When Zr3Ru3Si2Ge (P-6) is calculated with PBEsol+DMFT, the largest lasting moment of a d shell in the paramagnet is 0.115 μB, the largest instantaneous moment of a d shell is 1.483 μB and the mass enhancement of the quasiparticles is 1.087.
When La3Mg5ScGa6 (F222) is calculated with MACE-MPA-0 (machine-learned potential), the lowest optical phonon at the zone centre (negative if imaginary) is 59.03 cm⁻¹.
We ran PET-MAD-S 1.6 (machine-learned potential) on Li6Ba4TaNbN8 (C2) and found that its volume is 15 Å³/atom.
When MgAuSb (P63/mmc) is calculated with HSE06 (remark: doubtful: it includes the strain energy of another functional's geometry), the energy of formation is -0.2 eV/atom.
When Sc5Tl3 (P4/mmm) is calculated with r2SCAN (remark: doubtful: it includes the strain energy of another functional's geometry), the energy of formation is -0.3 eV/atom.
We ran BEEF-vdW on RhSn (Pm-3m) and found that its theoretical band gap is 0.0 eV.
When Al6Se3S2 (R-3m) is calculated with PET-OMat-S (machine-learned potential), the energy of formation is -0.4 eV/atom.
We ran PBEsol on V7Ga2O6 (C2/m) (lattice fixed to that of Ti7Ga2O6) (remark: doubtful: the run may have ended in a false, metastable or unconverged electronic or spin state) and found that its net moment is 0.2 μB/atom.
When TlScF6 (R-3) is calculated with PBEsol, the energy of formation is -2.9 eV/atom.
We ran LDA on CaMnPH (P63mc) (remark: not the ground state) and found that its density of states within about 0.2 eV of the Fermi level is 0.541 states/eV per atom and its largest spin moment on one atom is 0.000 μB.
We ran HSE06+BSE on C2H8FN4O4P (Cc) (-2.4% strain along [001], no Poisson relaxation) and found that its binding energy of the lowest direct exciton is 2.950 eV, its energy of the lowest bright exciton is 4.830 eV and its refractive index at 589 nm with excitons is 1.705.
When Ir3Fe3Cu2 (Cmmm) ((001)-plane biaxial strain: -2.4%) is calculated with HSE06, the theoretical band gap is 0.0 eV.
When Hf2FeN (R-3m) is calculated with MACE-MPA-0 (machine-learned potential) (remark: without LO-TO splitting), the top optical phonon is 325 cm-1.
When CdZn4S3Se2 (I-4m2) is calculated with PBEsol (remark: without LO-TO splitting), the top optical phonon is 315 cm-1.
We ran HSE12s on Ta7Ir (Im-3m) and found that its theoretical band gap is 0.0 eV.
We ran HSE06 on Cs2SnBrI3 (I4mm) and found that its volume is 52 Å³/atom.